r²SCAN with HSE06 band edges gives a Sc₂Pt/InGaP₂(110) Schottky contact (remark: this method failed its lab check) a Schottky barrier to the conduction band of 0.76 eV and a Schottky barrier to the valence band of 0.98 eV.
r²SCAN+rVV10 with HSE06 band edges gives P6₃/mmc Ti(101̄1) deposited on P4̄m2 AlInP₂(100) [zincblende (110)] (remark: this method failed a lab check: a barrier's change between two metals on one substrate) a Schottky barrier to the conduction band of 1.31 eV and a Schottky barrier to the valence band of 0.88 eV.
r²SCAN+rVV10 with HSE06 band edges gives I4/mcm Nb5Ge3(110) on P63mc MgTe(11-20) (remark: this method failed a lab check: a barrier's change between two metals on one substrate) a Schottky barrier to the conduction band of 0.96 eV and a Schottky barrier to the valence band of 2.15 eV.
r²SCAN with HSE06 band edges predicts that a TiRh₃/Ga₂AsP(001) Schottky contact (remark: this method failed its lab check) has a Schottky barrier to the conduction band of 1.13 eV and a Schottky barrier to the valence band of 0.67 eV.